Calculated properties

Formula  Case  Functional  Remark  Result
1L AlTe (GaSe type) on polar 1L In₂S₃ (α-In₂Se₃ type)  1×1 on 1×1 cells, the polar layer strained to fit, as the polar layer's dipole switches from away from GaSe-type AlTe to toward it  HSE06-D3(BJ) on r2SCAN+rVV10 geometries  not checked against measurements  energy change ΔE 2.32 meV/Å^2; electrostatic potential step change, top minus bottom vacuum 2.748 V
monolayer GaSe-type AlSe on a polar monolayer of CuInP2Se6  √3×√3 on 1×1 cells, rotated by 30°, the polar layer strained to fit, as the polar layer's dipole switches from away from GaSe-type AlSe to toward it  r2SCAN+rVV10  not checked against measurements  energy change ΔE -0.84 meV/Å^2; electrostatic potential step change, top minus bottom vacuum 0.705 V; change in the conduction band offset (GaSe-type AlSe's edge minus the polar layer's) -0.438 eV; change in the mean electrostatic potential at GaSe-type AlSe's atoms relative to the polar layer's 0.337 V
monolayer ZrS2 on a polar monolayer of CuInP2Se6  √3×√3 on 1×1 cells, rotated by 30°, the polar layer strained to fit, as the polar layer's dipole switches from away from ZrS2 to toward it  optB86b-vdW  not checked against measurements; rough, as the gap is nearly or fully closed; sensitive to the choice of valence shells  energy change ΔE -0.44 meV/Å^2
monolayer boron phosphide on a polar monolayer of α-In2Se3-type Ga2Se3  2×2 on √3×√3 cells, rotated by 30°, the polar layer strained to fit, as the polar layer's dipole switches from away from boron phosphide to toward it  rev-vdW-DF2  not checked against measurements; sensitive to the choice of valence shells  energy change ΔE 0.95 meV/Å^2
1L InS (GaSe type) on polar 1L Ga₂Se₃ (α-In₂Se₃ type)  1×1 on 1×1 cells, the polar layer strained to fit, as the polar layer's dipole switches from away from GaSe-type InS to toward it  HSE06-D3(BJ) on r2SCAN+rVV10 geometries  not checked against measurements  energy change ΔE 0.99 meV/Å^2; electrostatic potential step change, top minus bottom vacuum 2.475 V
1L-AlTe (GaSe type) on polar 1L α-In₂Se₃  1×1 on 1×1 cells, the polar layer strained to fit, as the polar layer's dipole switches from away from GaSe-type AlTe to toward it  rev-vdW-DF2  not checked against measurements; sensitive to the choice of valence shells  energy change ΔE 1.87 meV/Å^2
monolayer of BN atop a polar Al₂Se₃ monolayer isostructural with α-In₂Se₃  √7×√7 on √3×√3 cells, rotated by 11°, the polar layer strained to fit, as the polar layer's dipole switches from away from BN to toward it  optB86b-vdW  not checked against measurements; sensitive to the choice of valence shells  energy change ΔE 0.28 meV/Å^2
monolayer of HfSe₂ atop a polar In₂Te₃ monolayer isostructural with α-In₂Se₃  2×2 on √3×√3R30° cells, polar layer strained, change on switching the dipole from away from HfSe₂ to toward it  r2SCAN+rVV10  not checked against measurements; rough, as the gap is nearly or fully closed  energy change ΔE 0.55 meV/Å^2; electrostatic potential step change, top minus bottom vacuum 1.852 V; change in the HfSe₂ valence band edge measured from the polar layer's valence band edge -0.866 eV; conduction-band offset shift Δ[Ec(HfSe₂) − Ec(polar layer)] -0.858 eV; atom-averaged electrostatic potential shift, HfSe₂ minus polar layer 0.858 V